PdNiSi (Amm2), (010) surface, 16.9 Å film | DFT (PBEsol) | work function φ: 4.96 eV
Fe3NiSi2 (Amm2), (010) surface, 5.8 Å film | DFT (PBEsol) | work function φ: 4.76 eV
CeHfN2, (110) film, about 7 Å thick ({100} on the underlying cubic axes), with Lu for the outermost Ce | DFT (PBE) (remark: doubtful) | work function φ: 2.27 eV
TaNbTe8(100) slab (P422, #89), 6.5 Å film | DFT-LDA | work function φ: 4.81 eV
Ta2WS6 (Cm, #8), sheet, 2 layers | vdW-DF-cx | work function φ: 6.11 eV
Cu3Au-type VPt3(111) slab, 9.1 Å film | r2SCAN meta-GGA (remark: doubtful) | work function φ: 5.11 eV
RhCo, (001) film, about 8 Å thick ({10-11} on the underlying hexagonal axes), with Pt for the outermost Co | DFT (PBE) | work function φ: 5.19 eV
rutile MoO2(001) slab, 6.4 Å film | DFT (PBE) | work function φ: 4.63 eV [measured: MoO2 (P21/c): work function 5.9 eV (photoemission spectroscopy)]